crystal & symmetry & functional & net moment [μB per atom] \\
\hline
RbAsO2 & I-4 & r2SCAN meta-GGA & 0.00 \\
Ag2AlBS4 & #82 & r2SCAN meta-GGA & 0.00 \\
lithium gallium hydride (LiGaH4) & #121 & r2SCAN+rVV10 & 0.00 \\
BaHg2KPb2 & #187 & DFT (PBE) & 0.00 \\
Ba2BiTl & #225 & r2SCAN meta-GGA & 0.00 \\
Hg3Na5 & #193 & r2SCAN+rVV10 & 0.00 \\
Ag2BaSb2 & #139 & r2SCAN+rVV10 & 0.00 \\
CsF3Ge & #160 & r2SCAN+rVV10 & 0.00 \\
Li4Pt3Bi3 & Imm2 & r2SCAN meta-GGA & 0.00 \\
CdP2Sr2 & #59 & r2SCAN meta-GGA & 0.00 \\
double perovskite barium magnesium tungstate & - & r2SCAN meta-GGA & 0.00 \\
vacancy-ordered double perovskite Cs2PtCl6 & Fm-3m & r2SCAN+rVV10 & 0.00 \\